SrBa2TeO6 [R-3]; r2SCAN meta-GGA; F_vib(50 K) 55 meV/atom; F_vib(100 K) 51 meV/atom; F_vib(200 K) 37 meV/atom; F_vib(298 K) 14 meV/atom; F_vib(600 K) -94 meV/atom; F_vib(1000 K) -295 meV/atom
Zr3BaO4F6 [Fm-3m]; r2SCAN meta-GGA; F_vib(50 K) 59 meV/atom; F_vib(100 K) 58 meV/atom; F_vib(200 K) 49 meV/atom; F_vib(298 K) 32 meV/atom; F_vib(600 K) -58 meV/atom; F_vib(1000 K) -234 meV/atom
TaGe [P213]; r2SCAN meta-GGA; F_vib(50 K) 30 meV/atom; F_vib(100 K) 26 meV/atom; F_vib(200 K) 8 meV/atom; F_vib(298 K) -22 meV/atom; F_vib(600 K) -156 meV/atom; F_vib(1000 K) -393 meV/atom
InZr2P3O12 [R-3c]; r2SCAN meta-GGA; F_vib(50 K) 86 meV/atom; F_vib(100 K) 83 meV/atom; F_vib(200 K) 72 meV/atom; F_vib(298 K) 55 meV/atom; F_vib(600 K) -31 meV/atom; F_vib(1000 K) -197 meV/atom